According to r²SCAN+rVV10, Na3BS3 (C2/c) has a bulk modulus K of 25 GPa. At the r2SCAN level, Na3Mn4Te6 (C2/m) shows a bulk modulus K of 19 GPa.